DFT results

crystal & symmetry & system & method & result & experiment \\
\hline
ZnP2 & Pna21 & - & r2SCAN & mass per unit volume 3.585 g cm⁻³; mean distance to the closest neighbouring atom 2.234 Å; lattice parameter along the a axis 9.229 Å; b lattice parameter 5.108 Å; lattice parameter c 5.004 Å; avg. NN distance at the Zn site (4 neighbors) 2.375 Å & ZnP2 (phase not stated): density = 3.51 g/cm³ \\
CaSnC4N4S4 & No. 5 & - & HSE06 & mass per unit volume 2.431 g cm⁻³; mean distance to the closest neighbouring atom 1.495 Å; lattice parameter along the a axis 10.20 Å; b lattice parameter 6.452 Å; lattice parameter c 8.123 Å; β angle of the conventional unit cell 89.95 deg & - \\
YPdMgGe2 & No. 119 & - & r2SCAN & mass per unit volume 6.435 g cm⁻³; mean distance to the closest neighbouring atom 2.633 Å; lattice parameter along the a axis 4.092 Å; lattice parameter c 11.24 Å; avg. NN distance at the Mg site (4 neighbors) 2.599 Å & - \\
BaSrPdO2Se & No. 139 & - & r2SCAN & mass per unit volume 6.079 g cm⁻³; mean distance to the closest neighbouring atom 2.485 Å; lattice parameter along the a axis 5.776 Å; lattice parameter c 14.49 Å; mean bond length at the Pd site for 4-fold coordination 2.042 Å & - \\
K4Pd2S5O & Cm & - & HSE06 & mass per unit volume 3.473 g cm⁻³; mean distance to the closest neighbouring atom 2.471 Å; lattice parameter along the a axis 6.693 Å; b lattice parameter 11.16 Å; lattice parameter c 7.199 Å; β angle of the conventional unit cell 104.1 deg & - \\
SrTlO6I & P312 & - & r2SCAN & mass per unit volume 6.196 g cm⁻³; mean distance to the closest neighbouring atom 2.005 Å; lattice parameter along the a axis 5.529 Å; lattice parameter c 5.212 Å; avg. NN distance at the Sr site (6 neighbors) 2.548 Å & - \\
TaNb2Co6Ga3 & Immm & - & r2SCAN & mass per unit volume 9.921 g cm⁻³; mean distance to the closest neighbouring atom 2.560 Å; lattice parameter along the a axis 4.186 Å; b lattice parameter 5.918 Å; lattice parameter c 12.56 Å; mean bond length at the Ta site for 8-fold coordination 2.558 Å & - \\
B1 baria & - & -2.4% biaxial strain in the (001) plane & r2SCAN & mass per unit volume 6.158 g cm⁻³; mean distance to the closest neighbouring atom 2.706 Å; minimum distance from O to its nearest neighbors 2.706 Å; longest O bond length in the first coordination shell 2.824 Å; strain perpendicular to the (001) plane 1.872 % & unstrained BaO (Fm-3m): density = 5.992 g/cm³ \\
Cd3Ga3As3SeS2 & Cm & - & r2SCAN & mass per unit volume 5.179 g cm⁻³; mean distance to the closest neighbouring atom 2.440 Å; lattice parameter along the a axis 7.052 Å; b lattice parameter 12.21 Å; lattice parameter c 7.200 Å; β angle of the conventional unit cell 109.0 deg & - \\
TaNi5 & No. 65 & - & r2SCAN & mass per unit volume 11.43 g cm⁻³; mean distance to the closest neighbouring atom 2.493 Å; lattice parameter along the a axis 3.596 Å; b lattice parameter 10.61 Å; lattice parameter c 3.615 Å; avg. NN distance at the Ta site (12 neighbors) 2.545 Å & - \\
LuBiO4 & P2/c & - & r2SCAN & mass per unit volume 9.818 g cm⁻³; mean distance to the closest neighbouring atom 2.085 Å; lattice parameter along the a axis 5.183 Å; b lattice parameter 5.414 Å; lattice parameter c 5.404 Å; β angle of the conventional unit cell 92.25 deg & - \\
Ag4Si & Im-3m & - & r2SCAN & mass per unit volume 7.647 g cm⁻³; mean distance to the closest neighbouring atom 2.530 Å; lattice parameter along the a axis 5.844 Å; avg. NN distance at the Ag site (2 neighbors) 2.530 Å & - \\